Calculated properties

DFT-HSE06 run on hexagonal lanthanum(III) oxide (space group P-3m1, No. 164), substitutional zirconium impurity at the lanthanum site adjacent to a substitutional nitrogen impurity at the oxygen site (ZrLa–NO), charge +3, spin 1/2, on the O site with 4 La at a mean 2.39 Å, about C1 symmetry, nucleus: La with 6 O at 2.33 to 2.74 Å and 1 N at 2.57 Å, 2.57 Å from the atom with the most spin finished: ∫(ρ↑ − ρ↓) dV over the atom's Voronoi cell = -0.003 electrons, atomic d spin population ρd (PAW sphere) = -0.003 electrons
DD-PBE0 on HSE06 geometries run on baddeleyite-type hafnium dioxide, substitutional yttrium impurity at the hafnium site adjacent to a substitutional tin impurity at the hafnium site (YHf–SnHf), charge 0, spin 1/2, about C1 symmetry, nucleus: Sn with 6 O at 2.00 to 2.13 Å, part of the defect, 2.71 Å from the atom with the most spin finished: ∫(ρ↑ − ρ↓) dV over the atom's Voronoi cell = -0.006 electrons